First-principles data

Crystal, System, Theory, Remark, Result
pristine (10-10) facet of β-phase Si₃N₄, "Hf atom (bonded to 4 Cl, and to 2 N of the surface) of intact adsorbed HfCl4, areal coverage of 0.76 per square nanometer", r²SCAN ΔSCF on r²SCAN+rVV10 geometries, "not checked against measurements; partly dissociated, with a bond stretched by over 18%; at best metastable, as a reacted form is lower; less sure, as electrons probably drifted into a level that the hole pulls down; less sure for a transition metal in a compound", Hf 4f7/2 binding energy shift relative to Hf bonded to 4 Cl in gas-phase HfCl₄ -0.17 eV; final-state contribution to the Hf 4f7/2 core-level shift relative to Hf bonded to 4 Cl in gas-phase HfCl₄ -1.48 eV
"bare, unpassivated (-111) surface of the monoclinic polymorph of HfO₂", "surface Hf atom (bonded to 6 O, and to F of the adsorbate; 1.3 Å below the adsorbate-free surface's top heavy atom) beside reacted CF2 (split into CF (on Hf and O) and F (on Hf)), areal coverage of 0.76 per square nanometer", HSE06 ΔSCF on r²SCAN+rVV10 geometries, "its lab check passed, but had no case like this; other products may be lower; less sure for a transition metal in a compound", E_B(Hf 4f7/2) − E_B(substrate Hf 4f7/2) -0.12 eV